DFT results

compound & symmetry & system & theory & lowest optical phonon at the zone centre (negative if imaginary) [cm⁻¹] \\
\hline
SrTaO$_{3}$ & Pm$\bar{3}$m, no. 221 & at the lattice parameters of BaTaO$_{3}$ & MACE-MPA-0 (machine-learned potential) & 41.64 \\
wurtzite GaAs & P6$_{3}$mc, no. 186 & -2.4% axial strain in the [1$\bar{1}$00] direction & GGA-PBEsol & 51.52 \\